- OH-terminated Cu2O(100) (5.6 bridging groups per nm², a model for native Cu oxide) relative to methyl-terminated amorphous SiO2 (2.8 Si-CH3 and 1.4 OH per nm², a model for SiOCH), initial uptake of tricarbonyl(trimethylenemethane)ruthenium after the inhibitor bis(dimethylamino)dimethylsilane (100 Pa; a layer with a one-molecule gap in each cell wherever it stays, which leaves SiOCH with none), P_prec = 10 Pa: transition-state theory on r2SCAN+rVV10 (no better than guessing on published processes) (remark: this method missed its lab check on sticking probabilities; first steps on ideal surfaces, not a film's selectivity; one patch of a glass that a learned potential made; the limits are for a further step that takes 1 s or no time; the slab may have a lower form; this approach missed its lab check on selectivity; uptake on SiOCH may be too low; uptake on oxidised Cu is rough) lower limit of log10(uptake rate on oxidized Cu / uptake rate on SiOCH) at 150 °C -0.1, lower limit of log10(uptake rate on oxidized Cu / uptake rate on SiOCH) at 250 °C -0.1, lower limit of log10(uptake rate on oxidized Cu / uptake rate on SiOCH) at 350 °C -0.1, upper limit of the common logarithm of the ratio of the uptake rate on oxidized copper to that on SiOCH at 150 °C 6.2, upper limit of the common logarithm of the ratio of the uptake rate on oxidized copper to that on SiOCH at 250 °C 6.3, upper limit of the common logarithm of the ratio of the uptake rate on oxidized copper to that on SiOCH at 350 °C 7.3